With DFT-r2SCAN, we obtain for NiNa₄OF₄ [P4/nmm] a largest atomic moment of 1.59 μB, a magnetisation of 0.00 T and a lead of parallel spins over the best other order of -75 meV per magnetic atom. Calculations on V₂CrO₇ [P1̄] with DFT-r2SCAN (remark: the magnetic order is undecided) yield a largest atomic moment of 1.61 μB, a magnetisation of 0.15 T and a lead of parallel spins over the best other order of 0.0 meV per magnetic atom. Calculations on chromium arsenate (CrAsO₄) [Cmmm] with r²SCAN+U+rVV10 yield a largest atomic moment of 2.35 μB, a magnetisation of 0.00 T and a lead of parallel spins over the best other order of -45 meV per magnetic atom. Calculations on NiAs-type cobalt monoantimonide [P6₃/mmc] with DFT-r2SCAN yield a largest atomic moment of 0.72 μB, a magnetisation of 0.00 T, a size of the spin polarisation at Fermi level of 0.0 % and a lead of parallel spins over the best other order of -13.7 meV per magnetic atom. Calculations on Fe₃Sb₂O₁₀ [C2] with r²SCAN+U yield a largest atomic moment of 3.99 μB, a magnetisation of 0.00 T and a lead of parallel spins over the best other order of -51 meV per magnetic atom. With r²SCAN+U, we obtain for NaNiF3 [Pnma] a largest atomic moment of 1.74 μB, a magnetisation of 0.00 T and a lead of parallel spins over the best other order of -40 meV per magnetic atom. Measurements on NaNiF3 (Pnma) find an ordered moment of 2.2 μB (perovskite, for Ni, neutron diffraction). Measurements on NaNiF3 (phase not stated) find a saturation moment per atom of 0.0118 μB (in a saturating field, 77 K, weak ferromagnetic moment of canted antiferromagnet). Calculations on rhodium dioxide (RhO₂) [P4₂/mnm] with DFT-r2SCAN (remark: the magnetic order is undecided) yield a largest atomic moment of 0.32 μB, a magnetisation of 0.26 T, a size of the spin polarisation at Fermi level of 21 % and a lead of parallel spins over the best other order of 0.0 meV per magnetic atom. Calculations on Fe2OCl4 [C2/m] with DFT-r2SCAN yield a largest atomic moment of 3.44 μB, a magnetisation of 0.00 T and a lead of parallel spins over the best other order of -264 meV per magnetic atom. Calculations on Cs2NaOsO6 [Fmm2] with DFT-r2SCAN (remark: the magnetic order is undecided) yield a largest atomic moment of 0.81 μB, a magnetisation of 0.00 T and a lead of parallel spins over the best other order of 0.0 meV per magnetic atom. With r²SCAN+U, we obtain for TiCoY₂O₆ [P2₁/c] a largest atomic moment of 2.60 μB and a lead of parallel spins over the best other order of -2.8 meV per magnetic atom. With r²SCAN+U, we obtain for CoNiBaO₄ [R3̄] a largest atomic moment of 2.91 μB, a magnetisation of 0.00 T and a lead of parallel spins over the best other order of -240 meV per magnetic atom. With r²SCAN+U, we obtain for CoRbBr₃ [Pm3̄m] a largest atomic moment of 2.64 μB, a magnetisation of 0.00 T and a lead of parallel spins over the best other order of -84 meV per magnetic atom. Experiment gives CoRbBr3 (phase not stated) an ordered moment of 3.4 μB (for Co).